* SnHg3S4 [P-43m], +1% biaxial strain in the (001) plane: r2SCAN elastic strain energy 0.497 meV atom⁻¹, average in-plane stress (tensile positive) 0.286 GPa
* ScRhSi [Pnma]: HSE06 computed E_gap 0.00 eV